At the DFT-PBEsol level, a neutral vacancy on the Hf sublattice in orthorhombic CuHfInO<sub>4</sub> (#26) (calculated in a cell of 28 atoms) shows an average DOS within approximately ±0.4 eV of the Fermi level of 0.341 states/eV per atom. According to DFT (LDA), the (100) surface of VTe4 (P4/mcc) (12.7 Å film) has a WF of 4.9 eV. According to DFT (LDA), a (100)-oriented surface of tetragonal AgBiSn (#107) (film thickness 5.0 Å) has a WF of 4.2 eV. At the hybrid DFT (HSE06) level, orthorhombic GePt<sub>4</sub>Sc<sub>2</sub>Si (#38) shows an enthalpy of formation of -1.2 eV per atom.